First-principles data

Crystal	Symmetry	Functional	Remark	Effective mass of electrons [m₀]
BeCu₂SnSe₂S₂	C2	r2SCAN+SOC	-	0.15
ScSI	R-3m	r2SCAN+D3(BJ)	-	2.14
Mg2BeHgZn2Te6	C2	LDA	-	0.11
AuAlSeS	Pma2	vdW-DF3-opt1	-	0.43
K₂HgSiS₃Se	Cm	N12	-	0.26
In3GaAl2Sb6	Pmm2	HSE06	-	0.05
Cd₇S₂Te₅	R3m	r²SCAN	-	0.11
CaAl₂Ge₂O₈	P-3	r²SCAN	-	0.44
Cs₂NaAsBr₂Cl₄	I4/mmm	LDA	-	0.45
ZnAl₄Sb₄S	R3m	r²SCAN	-	0.19
SrB₂S₄	Cccm	mBJ	-	0.68
AuGaSe₂	I-42m	r2SCAN+D3(BJ)	-	0.48
LaYSc₂Ge₂O₁₀	C2	PBEsol	-	0.46
ordered Rb₂S₀.₅Se₀.₅	P4/mmm	r²SCAN	-	0.34
NbOBr₂I	C2/m	rVV10	-	2.64
CsNaCdSe₂	I-4m2	PBEsol	-	0.18
Al5P2Sb3	C2	PBEsol	doubtful	0.32
Rb₂CdThSe₄	P2/m	PBEsol	-	0.24
ordered Mg₀.₈Hg₀.₂O	I4/m	AM05	-	0.29
K₂ZnCdSTe₂	Cm	r²SCAN	-	0.34
MgAl₂Se₄	P-42m	LDA	-	0.23
BiAsSeTe₂	P2/m	r2SCAN+rVV10	-	0.10
Ba₂Bi₂O₂Te₃	C2/m	r2SCAN+D3(BJ)	doubtful	0.28
CsRbSe	F-43m	PBEsol	-	0.32